Compound	Symmetry	Case	Functional	Remark	Log10 of the diffusivity in m²/s (100 °C)	Log10 of the diffusivity in m²/s (400 °C)	Log10 of the diffusivity in m²/s (800 °C)	Activation energy of diffusion (Arrhenius slope at 400 °C) [eV]	Log10 of the diffusion prefactor D0 in m²/s (400 °C)
pentatitanium trisilicide	P63/mcm, no. 193	H_i diffusion, no tunneling, in the slowest direction, within the (001) plane	r2SCAN + harmonic transition-state theory	not checked against measurements	-26.3	-17.0	-12.8	1.53	-5.6
gold dialuminide	Fm-3m, no. 225	P_i diffusion, at rest P takes a site of Au and pushes that atom out	r2SCAN + harmonic transition-state theory	not checked against measurements; the lowest interstitial has a host atom off its site, which may take a high barrier to reach; in the undisturbed crystal it would dissolve less, bind to vacancies more strongly and perhaps move faster; most of the impurity would be trapped at vacancies, so a measured diffusivity would be lower; reaching this path from the most stable site may cost more	-21.5	-14.8	-11.7	1.11	-6.5